Simulation summary

Formula & Symmetry & Method & Result \\
\hline
monoclinic Sr$_6$Co$_5$O$_{15}$ & #5 & r2SCAN+U & single-crystal elastic constant C46 2.7 GPa \\
monoclinic ordered W$_{0.2}$Mo$_{0.8}$ & #12 & r2SCAN & single-crystal elastic constant C44 143 GPa; single-crystal elastic constant C55 153 GPa; single-crystal elastic constant C66 139 GPa; single-crystal elastic constant C15 16.1 GPa; single-crystal elastic constant C25 -27.2 GPa; single-crystal elastic constant C35 11.6 GPa \\
monoclinic Pd$_8$SbAs$_2$ & #12 & r2SCAN & single-crystal elastic constant C44 30.6 GPa; single-crystal elastic constant C55 26.3 GPa; single-crystal elastic constant C66 50.8 GPa; single-crystal elastic constant C15 -14.3 GPa; single-crystal elastic constant C25 9.7 GPa; single-crystal elastic constant C35 1.0 GPa \\
monoclinic Au$_3$F$_8$ & #14 & r2SCAN+rVV10 & single-crystal elastic constant C44 21.4 GPa; single-crystal elastic constant C55 14.5 GPa; single-crystal elastic constant C66 13.7 GPa; single-crystal elastic constant C15 -3.0 GPa; single-crystal elastic constant C25 -11.2 GPa; single-crystal elastic constant C35 1.9 GPa \\
CaZnO2 & Pna21 & r2SCAN & single-crystal elastic constant C44 45.3 GPa; single-crystal elastic constant C55 37.5 GPa; single-crystal elastic constant C66 25.9 GPa \\
C12H8MnN6O5 & P-1 & r2SCAN+rVV10 & single-crystal elastic constant C44 17.2 GPa; single-crystal elastic constant C55 29.1 GPa; single-crystal elastic constant C66 11.6 GPa; single-crystal elastic constant C14 3.4 GPa; single-crystal elastic constant C15 9.0 GPa; single-crystal elastic constant C16 -8.1 GPa \\
monoclinic CH$_6$N$_8$O$_5$ & #11 & r2SCAN+rVV10 & single-crystal elastic constant C11 60.3 GPa; single-crystal elastic constant C12 2.8 GPa; single-crystal elastic constant C13 28.7 GPa; single-crystal elastic constant C22 27.8 GPa; single-crystal elastic constant C23 4.5 GPa; single-crystal elastic constant C33 61.7 GPa \\
orthorhombic ErFe4Ge2 & Pnnm, orthorhombic & r2SCAN & single-crystal elastic constant C44 53.2 GPa; single-crystal elastic constant C55 105 GPa; single-crystal elastic constant C66 78.4 GPa \\
triclinic Zr$_3$MoMn$_8$ & #1 & r2SCAN & single-crystal elastic constant C45 -1.1 GPa; single-crystal elastic constant C46 -0.4 GPa; single-crystal elastic constant C56 -6.8 GPa \\
trigonal Sc$_2$WRu$_3$ & #164 & r2SCAN & single-crystal elastic constant C11 344 GPa; single-crystal elastic constant C12 141 GPa; single-crystal elastic constant C13 149 GPa; single-crystal elastic constant C33 317 GPa; single-crystal elastic constant C44 119 GPa; single-crystal elastic constant C14 -23.2 GPa \\
monoclinic CaP$_4$O$_{11}$ & #14 & r2SCAN & single-crystal elastic constant C11 36.0 GPa; single-crystal elastic constant C12 13.3 GPa; single-crystal elastic constant C13 24.0 GPa; single-crystal elastic constant C22 62.8 GPa; single-crystal elastic constant C23 21.6 GPa; single-crystal elastic constant C33 90.8 GPa \\
trigonal RaBi$_2$O$_6$ & #162 & r2SCAN & single-crystal elastic constant C11 154 GPa; single-crystal elastic constant C12 83.2 GPa; single-crystal elastic constant C13 42.8 GPa; single-crystal elastic constant C33 81.9 GPa; single-crystal elastic constant C44 28.9 GPa; single-crystal elastic constant C15 12.8 GPa \\
Ge3AsP2 & C2/m & r2SCAN+rVV10 & single-crystal elastic constant C11 41.3 GPa; single-crystal elastic constant C12 30.5 GPa; single-crystal elastic constant C13 18.0 GPa; single-crystal elastic constant C22 151 GPa; single-crystal elastic constant C23 14.8 GPa; single-crystal elastic constant C33 107 GPa \\
triclinic FeSc$_2$VO$_6$ & #1 & r2SCAN+U & single-crystal elastic constant C11 309 GPa; single-crystal elastic constant C12 159 GPa; single-crystal elastic constant C13 121 GPa; single-crystal elastic constant C22 269 GPa; single-crystal elastic constant C23 113 GPa; single-crystal elastic constant C33 240 GPa \\
ZrMnB4 & Pbam & r2SCAN & single-crystal elastic constant C11 538 GPa; single-crystal elastic constant C12 79.3 GPa; single-crystal elastic constant C13 104 GPa; single-crystal elastic constant C22 529 GPa; single-crystal elastic constant C23 105 GPa; single-crystal elastic constant C33 416 GPa \\
tetragonal SrAgZnGa$_2$ & #119 & r2SCAN & single-crystal elastic constant C11 106 GPa; single-crystal elastic constant C12 23.4 GPa; single-crystal elastic constant C13 50.0 GPa; single-crystal elastic constant C33 90.1 GPa; single-crystal elastic constant C44 31.5 GPa; single-crystal elastic constant C66 21.6 GPa \\